Simulation summary

Formula; System; Functional; Remark; Core-level Mg 2p3/2 binding-energy shift (relative to the substrate's own line) [eV]; Initial-state part of the Mg 2p3/2 shift (relative to the substrate's own line) [eV]; Final-state (screening) part of the Mg 2p3/2 shift (relative to the substrate's own line) [eV]
clean MgO(100) slab; "surface Mg atom (bonded to 3 O, and to C of the adsorbate; 0.5 Å above the adsorbate-free surface's top heavy atom) beside the adsorbed product of the step AlMe3 → AlMe2* + Me*, areal coverage of 0.71 per square nanometer"; r2SCAN ΔSCF on r2SCAN+rVV10 geometries; "its lab check passed, but had no case like this; the product may have lower forms"; -0.14; -0.31; 0.17